Computed values

crystal, space group, case, theory, remark, result
HfMgOSc2, P4/mmm, -, vdW-DF-C09, -, density of states within about 0.2 eV of the Fermi energy 0.606 states/eV per atom
CdPbSTe, R3m, -, HSEsol, -, computed minimum direct band gap 1.060 eV
Pb3SnS4, Pmma, -, MACE-MPA-0 (machine-learned potential), "doubtful: the cells may differ in a second way, such as a distortion that only some of them made, so their differences needn't come from the stated change", ΔE relative to the Pmn21 configuration 4.620 meV/atom
AuTa3, Cmmm, at a pressure of 8 GPa, DFT (PBEsol), -, compression modulus 243 GPa